Calculated properties

r²SCAN+rVV10 predicts that Sr2Ag3AuSb4 in P-4m2 has an ω_p of 4.39 eV, a root-mean-square Fermi velocity of 8.71 ×10⁵ m/s, an interconnect figure of merit ρλ of 23.3 ×10⁻¹⁶ Ω m², a plasma frequency along the direction where it is lowest of 1.75 eV, a largest principal plasma frequency of 5.23 eV and a ρλ product along the best axis of 16.6 ×10⁻¹⁶ Ω m².
r2SCAN predicts that Ag1 Ga1 Sc3 in Cmcm has a worst-axis ρ_0λ of 33.4 ×10⁻¹⁶ Ω m² and a transport spin polarization of -6 %.
r²SCAN+rVV10 gives C7H7N5 in P2_1/c a m_e* at 18° from the (100) plane normal of 1.7 m0, an electron m* at 18° relative to the c axis of 4.4 m0 and a conduction-band effective mass along b of 4.5 m0.
r2SCAN gives BaCaZr2O6 in P4/mmm a nearest-neighbour Zr–O distance of 2.03 angstrom, a nearest-neighbour Ca–O distance of 2.88 angstrom and a nearest-neighbour Ba–O distance of 2.94 angstrom.
r2SCAN predicts that Ag4 In3 La2 Mg1 in P-4m2 has a ΔH_f of -0.4 eV per atom.
r2SCAN gives NiPd4In5 in P4/mmm a CIE 1976 lightness of 73, a CIELAB red-green coordinate a* of 0.00, a CIELAB yellow-blue coordinate b* of 1 and a metric chroma C*_ab of 1.
r2SCAN predicts that Al1 Cr1 Ir1 Mn1 in F-43m has a λ at the reflectance dip of 450 nm and a dip reflectance of 38 %.
r²SCAN+U predicts that K2Cr2SnO6 in C2/m has an E_hull of 0.0 meV per atom, a mass per unit volume of 4.39 g/cm^3 and an E_form (SOC) of -2.142 eV per atom.